First-principles data

At the r2SCAN level, the (211) Fe8 Ni1 Rh7 surface [No. 221] shows a surface energy of 2.26 J/m².
According to r2SCAN, Mg3 Mo1 N4 [No. 2] has a density of 4.57 g/cm³ and a cohesive energy of 4.64 eV/atom.
According to r2SCAN, the (331) Co3 Si1 surface [No. 225] has a surface energy of 2.28 J/m².
At the r²SCAN+rVV10 level, ScZr2NbFe8 [P-4m2] shows a largest atomic moment of 2.48 μB, a magnetisation of 0.98 T and a size of the spin polarisation at Fermi level of 15 %.
At the r²SCAN+rVV10 level, Ni4 P3 Ti2 [No. 38] shows a formation energy of -0.93 eV per atom.
According to r²SCAN+U, Fe2 Ga1 O6 V1 [No. 11] has a net magnetic moment of 0.20 μB per atom.
According to HSE06, O5 Sc2 Ti1 [No. 8] has a calculated band gap of 4.85 eV.
At the r2SCAN level, Ag4 Ni1 Pa1 [No. 5] shows a volume of 17.5 Å³ per atom.